Calculated properties

RPBE on rescaled r²SCAN geometries predicts that a freestanding (100) thin film (t = 0.76 nm) of Rh (space group Fm-3m, no. 225) (4 atomic layers thick, top surface covered by an ordered hydrogen overlayer at 6.9 atoms nm⁻²) (remark: not checked against measurements) has an adsorption energy per H atom (against ½ H2, negative if bound, without zero-point energy) of -0.41 eV.
r2SCAN predicts that a free-standing 0.59 nm thick (101) film of MoSi2 (space group I4/mmm) (6 atomic layers, both faces Si-terminated and cut 0.99 Å above the next Mo layer, with 7.4 H atoms/nm² adsorbed in an ordered layer on the top face) (remark: not checked against measurements) has an adsorption energy per H atom (against ½ H2, negative if bound, without zero-point energy) of -0.59 eV.
r2SCAN predicts that a freestanding (100) thin film (t = 0.72 nm) of Cu (space group Fm-3m, no. 225) (4 atomic layers thick, top surface covered by an ordered hydrogen overlayer at 7.8 atoms nm⁻²) (remark: not checked against measurements) has an adsorption energy per H atom (against ½ H2, negative if bound, without zero-point energy) of -0.21 eV.
r2SCAN gives a freestanding (10-10) thin film (t = 0.84 nm) of MoP (space group P-6m2, no. 187) (asymmetric slab of 6 atomic layers, ordered H adlayer (9.7 atoms/nm²) on the P-terminated top surface) (remark: not checked against measurements) an adsorption energy per H atom (against ½ H2, negative if bound, without zero-point energy) of -0.34 eV.
PBEsol on rescaled r²SCAN geometries predicts that a freestanding (111) thin film (t = 0.74 nm) of AlNi (space group Pm-3m, no. 221) (9-atomic-layer slab, Al termination on both surfaces, ordered H overlayer adsorbed on the upper one at a coverage of 7.1 atoms/nm²) (remark: not checked against measurements) has an adsorption energy per H atom (against ½ H2, negative if bound, without zero-point energy) of -0.48 eV.
RPBE on rescaled r²SCAN geometries gives a freestanding (100) thin film (t = 0.63 nm) of Mo (space group Im-3m, no. 229) (4 atomic layers thick, top surface covered by an ordered hydrogen overlayer at 10.1 atoms nm⁻²) (remark: not checked against measurements) an adsorption energy per H atom (against ½ H2, negative if bound, without zero-point energy) of -0.48 eV.
RPBE on rescaled r²SCAN geometries predicts that a freestanding (110) thin film (t = 1.05 nm) of AlRh (space group Pm-3m, no. 221) (5 atomic layers thick, top surface covered by an ordered hydrogen overlayer at 8 atoms nm⁻²) (remark: not checked against measurements) has an adsorption energy per H atom (against ½ H2, negative if bound, without zero-point energy) of -0.26 eV.